{"formula": "Bi3 In1 Ni2", "sg": "P4₂/mcm, No. 132", "xc": "PET-OMat-S (machine-learned potential)", "G_VRH [GPa]": 18.59, "E_VRH [GPa]": 51.50, "C11 [GPa]": 130.5, "C12 [GPa]": 46.51, "C13 [GPa]": 46.82, "C33 [GPa]": 129.5}
{"formula": "ordered Sr₀.₅Ca₀.₅UO₄", "sg": "P2/m, No. 10", "xc": "GGA-PBEsol", "G_VRH [GPa]": 63.09, "E_VRH [GPa]": 166.0, "maximum zone-centre vibrational frequency of the computational cell [cm⁻¹]": 688.5, "energy of mixing ΔE_mix (reference states: SrUO₄ and CaUO₄, both in space group R3̄m) [meV atom⁻¹]": 5.460, "ν (Hill average)": 0.316, "longitudinal acoustic velocity (polycrystalline average) [km/s]": 5.489}
{"formula": "MgAl2Se4", "sg": "I-42m", "xc": "GGA-PBEsol", "G_VRH [GPa]": 17.96, "E_VRH [GPa]": 46.66, "C11 [GPa]": 59.44, "C12 [GPa]": 46.15, "C13 [GPa]": 24.85, "C33 [GPa]": 48.02}
{"formula": "K2 Pd1 S2", "sg": "Cmc2₁, No. 36", "xc": "GGA-PBEsol", "G_VRH [GPa]": 14.42, "E_VRH [GPa]": 38.18, "ν (Hill average)": 0.324, "longitudinal acoustic velocity (polycrystalline average) [km/s]": 4.036, "polycrystalline shear wave velocity [km/s]": 2.059}
{"formula": "Nb4 Si3 Ta1", "sg": "I4/mcm, No. 140", "xc": "PET-OMat-S (machine-learned potential)", "G_VRH [GPa]": 96.72, "E_VRH [GPa]": 247.2, "C11 [GPa]": 360.9, "C12 [GPa]": 116.2, "C13 [GPa]": 107.0, "C33 [GPa]": 295.8}
{"formula": "Ga1 In1 Mn1", "sg": "Amm2, No. 38", "xc": "MACE-MPA-0 (machine-learned potential)", "G_VRH [GPa]": 41.51, "E_VRH [GPa]": 103.0, "ν (Hill average)": 0.240, "longitudinal acoustic velocity (polycrystalline average) [km/s]": 4.181, "polycrystalline shear wave velocity [km/s]": 2.445, "elastic Debye temperature θD [K]": 302.0}
{"formula": "Cu4 O4 S3 Se1 Y4", "sg": "I4mm, No. 107", "xc": "MACE-MPA-0+D3(BJ) (machine-learned potential)", "G_VRH [GPa]": 36.25, "E_VRH [GPa]": 94.50, "maximum zone-centre vibrational frequency of the computational cell [cm⁻¹]": 573.5, "energy of mixing ΔE_mix (reference states: YCuOSe and YCuOS, both in space group P4/nmm) [meV atom⁻¹]": 1.903, "ν (Hill average)": 0.303, "longitudinal acoustic velocity (polycrystalline average) [km/s]": 4.695}
{"formula": "SbScO3", "sg": "R3m", "xc": "GGA-PBEsol", "G_VRH [GPa]": 34.25, "E_VRH [GPa]": 90.79, "C11 [GPa]": 179.9, "C12 [GPa]": 94.89, "C13 [GPa]": 44.10, "C33 [GPa]": 104.6}
{"formula": "Cu1 Mn1 Se3 Sr1", "sg": "Cmcm, No. 63", "xc": "MACE-MPA-0 (machine-learned potential)", "G_VRH [GPa]": 17.99, "E_VRH [GPa]": 47.83, "ν (Hill average)": 0.330, "longitudinal acoustic velocity (polycrystalline average) [km/s]": 3.570, "polycrystalline shear wave velocity [km/s]": 1.799, "elastic Debye temperature θD [K]": 214.1}
{"formula": "Cu1 Ga4 La2 Rh3", "sg": "P4̄m2, No. 115", "xc": "PET-MAD-S 1.6 (machine-learned potential)", "G_VRH [GPa]": 17.68, "E_VRH [GPa]": 50.10, "C11 [GPa]": 135.2, "C12 [GPa]": 63.35, "C13 [GPa]": 94.09, "C33 [GPa]": 144.5}
{"formula": "Cu1 Ir1 Ni6 Ru8", "sg": "C2/m, No. 12", "xc": "PET-OMat-S (machine-learned potential)", "G_VRH [GPa]": 117.7, "E_VRH [GPa]": 303.8, "maximum zone-centre vibrational frequency of the computational cell [cm⁻¹]": 246.4, "energy of mixing ΔE_mix (reference states: CuRu₄Ni₃ and IrRu₄Ni₃, both in space group P2/m) [meV atom⁻¹]": 3.564, "ν (Hill average)": 0.291, "longitudinal acoustic velocity (polycrystalline average) [km/s]": 5.890}
{"formula": "Cl1 I2 Zr1", "sg": "Amm2, No. 38", "xc": "PET-OMat-S+D3(BJ) (machine-learned potential)", "G_VRH [GPa]": 5.59, "E_VRH [GPa]": 14.65, "ν (Hill average)": 0.311}
{"formula": "ordered RbKZnSi₀.₅Ge₀.₅", "sg": "Amm2, No. 38", "xc": "SevenNet-0+D3(BJ) (machine-learned potential)", "G_VRH [GPa]": 6.80, "E_VRH [GPa]": 17.75, "maximum zone-centre vibrational frequency of the computational cell [cm⁻¹]": 295.5, "energy of mixing ΔE_mix (reference states: RbKZnGe and RbKZnSi, both in space group Amm2) [meV atom⁻¹]": -2.997, "ν (Hill average)": 0.305, "longitudinal acoustic velocity (polycrystalline average) [km/s]": 2.752}
{"formula": "Pb2CdSe2Te", "sg": "P-3m1", "xc": "MACE-MPA-0 (machine-learned potential)", "G_VRH [GPa]": 15.31, "E_VRH [GPa]": 41.35, "C11 [GPa]": 62.41, "C12 [GPa]": 39.93, "C13 [GPa]": 36.24, "C33 [GPa]": 64.86}
{"formula": "spinel magnesium orthogermanate", "xc": "r²SCAN", "G_VRH [GPa]": 109.8, "E_VRH [GPa]": 274.3, "C11 [GPa]": 302.2, "C12 [GPa]": 122.0, "C44 [GPa]": 125.4, "ν (Hill average)": 0.249, "expt.": "shear modulus 110 GPa (spinel, single crystal, 298 K), C11 300 GPa (spinel, single crystal, 298 K), C12 118 GPa (spinel, single crystal, 298 K), C44 126 GPa (spinel, single crystal, 298 K)"}
{"formula": "Fe9AlGa2", "sg": "P-3m1", "xc": "SevenNet-l3i5 (machine-learned potential)", "G_VRH [GPa]": 57.63, "E_VRH [GPa]": 156.7, "maximum zone-centre vibrational frequency of the computational cell [cm⁻¹]": 321.1, "energy of mixing ΔE_mix (reference states: Fe₃Ga and Fe₃Al, both in space group Pm3̄m) [meV atom⁻¹]": -3.540, "ν (Hill average)": 0.359, "longitudinal acoustic velocity (polycrystalline average) [km/s]": 5.879}